Calculated properties

formula & symmetry & functional & low-frequency dielectric constant & experiment \\
\hline
KC$_4$N$_3$ & P-1, no. 2 & r²SCAN & 4 & - \\
Ba$_2$SmTaO$_6$ & C2/m, no. 12 & r²SCAN & 38 & Ba2SmTaO6 (phase not stated): static permittivity = 37.6 (ceramic, microwave frequency) \\